Calculations on a neutral Nb-on-Mo antisite defect (Nb_Mo) in NbMoS2Se2 (space group P3m1) (24 atoms per supercell) with r2SCAN+D3(BJ)-ATM (remark: doubtful) yield a density of states within about 0.4 eV of the Fermi energy of 0.449 states/eV per atom.

With DFT (PBE), we obtain for Mn substituting for Ti in TiSi (space group Cmmm) (1 in 16) a lattice parameter along the a axis of 3.632 Å, a lattice parameter b of 4.201 Å, a length of lattice vector c of 3.798 Å, an average bond length at the dopant site (12 nearest neighbors) of 2.700 Å and a relative change in mean atomic volume of -0.909 %.

With DFT (r2SCAN), we obtain for a neutral N vacancy (next to 1 In and 5 Sc) in Sc3InN4 (space group Cmmm) (32-atom cell, from the pure elements) (remark: doubtful: it includes the strain energy of another functional's geometry) a defect formation energy of 3.66 eV.

With DFT (PBE), we obtain for a neutral W vacancy (V_W) in alpha-WO3 (space group P4/nmm) (32 atoms per supercell) a calculated largest Eg near the Fermi energy of 1.486 eV and a calculated ε(lowest unoccupied) − ε(highest occupied) of 0.000 eV. Experiment gives undoped WO3 (P21/c) a band gap of 2.6 eV.

With DFT-LDA, we obtain for a neutral Pt vacancy (V_Pt) (site 1 of 3) in Pt3ZrSi4 (space group Pm) (32-atom supercell, referenced to the pure elements) (remark: doubtful: it includes the strain energy of another functional's geometry) a defect formation energy of 1.70 eV.

Calculations on a neutral N-on-C antisite defect (N_C) in Ti2CN (space group R-3m) (28-atom supercell, referenced to the pure elements) with DFT (PBE) yield a defect formation energy of -1.68 eV.

With DFT (PBE), we obtain for a Zr substitutional on Sc (Zr_Sc) in cubic Laves phase Co2Sc (doped with 12.5% zirconium) a lattice parameter along the a axis of 6.892 Å, an average bond length at the dopant site (16 nearest neighbors) of 2.891 Å and a relative change in mean atomic volume of 0.057 %.

With PBEsol+D3(BJ), we obtain for ilmenite BiAgO3 (remark: doubtful: it includes the strain energy of another functional's geometry) a formation enthalpy of -0.64 eV atom⁻¹.

With DFT (PBE), we obtain for C substituting for N in gamma-Ge3N4 (space group Fd-3m) (12.5% C) a total spin moment per cell of 0.908 μ_B and a maximum local spin moment of 0.252 μ_B.

With DFT (r2SCAN), we obtain for marcasite-type OsSb2 a calculated minimum direct band gap of 0.947 eV.

With DFT (PBEsol), we obtain for ordered GaP0.5Sb0.5 (space group P-4m2) a volume per atom of 24.0 Å^3/atom.

Calculations on PdTe2 (space group P-3m1) (with -1% equibiaxial strain applied parallel to (0001)) with DFT (PBEsol) yield a density of states within about 0.4 eV of the Fermi energy of 0.478 states/eV per atom.

With WC, we obtain for a (001)-oriented surface of cubic GaV4S8 (14.4-Å-thick slab) a workfunction of 5.28 eV.

With DFT (PBE), we obtain for the (100) surface of BaTe3 (space group P-421m) (7.9 Å film) (remark: doubtful: it includes the strain energy of another functional's geometry) an E_surf of 0.08 J/m^2.

Calculations on a Sn substitutional on Al (Sn_Al) in CuAl2 (space group Immm) (substituted fraction x = 1/18) with DFT-LDA (remark: doubtful: it includes the strain energy of another functional's geometry) yield a substitution energy E_sub of 1.04 eV.

With SevenNet-0 (machine-learned potential), we obtain for a (11-20)-oriented surface of ordered In0.5Ga0.5As0.5Sb0.5 (space group R3m) (8.8-Å-thick slab) an E_surf of 0.38 J/m^2.

Calculations on the (10-10) surface of Sc2InAl3N6 (space group P31m) (9.8 Å film) with DFT (PBEsol) yield an E_surf of 1.48 J/m^2.

Calculations on a (100)-oriented surface of Sn4PbSe5 (space group I4/mmm) (8.6-Å-thick slab) with DFT-LDA yield a conduction band minimum below the vacuum level of 4.10 eV.

With DFT (PBE), we obtain for neutral interstitial Se (Se_i) in Nb2Se3 (space group P-1) (30 atoms per supercell) a density of states within about 0.4 eV of the Fermi energy of 0.442 states/eV per atom.

With HSE06@PBE, we obtain for a (110)-oriented surface of chalcopyrite SnMgAs2 (space group I-42d) (10.8-Å-thick slab) a calculated minimum direct band gap of 1.577 eV.

Calculations on a neutral Ag-on-Zn antisite defect (Ag_Zn) in ZnAg2O4 (space group I4_1/amd) (28 atoms per supercell) with DFT (PBEsol) yield a calculated largest Eg near the Fermi energy of 0.206 eV and a calculated ε(lowest unoccupied) − ε(highest occupied) of 0.000 eV.

Calculations on a (100)-oriented surface of HfO2 (space group P4_2/nmc) (10.8-Å-thick slab) with WC yield an E_vac − E_VBM of 5.76 eV.

Calculations on a (10-10)-oriented surface of In3Ag2 (space group P-3m1) (4.1-Å-thick slab) with PW91 yield a workfunction of 3.63 eV.

Calculations on a Ni substitutional on Co (Ni_Co) in CoRuTaTi (space group P4mm) (doped with 25% nickel) with DFT (PBEsol) yield a density of states within about 0.4 eV of the Fermi energy of 0.878 states/eV per atom, a spin polarisation of the electronic states near the Fermi level of 5.55 %, a total spin moment per cell of 3.409 μ_B and a maximum local spin moment of 1.006 μ_B.

Calculations on a (010)-oriented surface of Si2GeC (space group Cm) (5.2-Å-thick slab) with DFT (PBEsol) yield an E_surf of 0.99 J/m^2.

With HSE06@PBE, we obtain for a (100)-oriented surface of In2PBr (space group Pmn2_1) (4.1-Å-thick slab) a conduction band minimum below the vacuum level of 4.12 eV.

With PET-OMAD-S (machine-learned potential), we obtain for the (001) surface of rock-salt ScN (space group Fm-3m) (13.4 Å film) an E_surf of 1.36 J/m^2.

Calculations on a (100)-oriented surface of Ni3Nb (space group Pmmn) (4.2-Å-thick slab) with PET-OMat-S (machine-learned potential) yield an E_surf of 2.17 J/m^2.

Calculations on a two-dimensional structure of Sn3TeSe5 with PBEsol+D3(BJ) yield a hole eff. mass (directional harmonic avg.) of 0.375 m_e.

Calculations on an O substitutional on N (O_N) (next to 4 Nb and 2 Ta) in NbTa2N3 (space group Amm2) (substituted fraction x = 1/15) with DFT (PBEsol) yield a substitution energy E_sub of -0.68 eV.

Calculations on Ga6AlIn5As3Sb9 (space group Cm) with PET-OMat-S (machine-learned potential) yield a longitudinal wave speed cL in a polycrystal of 3.794 km/s, a polycrystalline shear wave velocity of 2.145 km/s and an elastic-constant Debye temperature TD of 226.1 K.

Calculations on zinc-blende SiGe (space group F-43m) with DFT-LDA yield a calculated band-gap energy of 0.53 eV. As measured, Si0.5Ge0.5 (alloy, amorphous) has an optical gap of 1.43 eV (film, hydrogenated a-Si,Ge:H, about 50 at.% Ge, magnetron sputtered, Tauc plot).